{"formula": "Mn2BaPAs", "sg": "I4mm, #107", "xc": "MACE-MPA-0 (machine-learned potential)", "wavenumber of the lowest-lying optical phonon at the Brillouin zone centre (negative if imaginary) [cm-1]": 97.74}
{"formula": "Cu11Co", "sg": "C2/m, #12", "xc": "PET-OMat-S (machine-learned potential)", "wavenumber of the lowest-lying optical phonon at the Brillouin zone centre (negative if imaginary) [cm-1]": 116.4}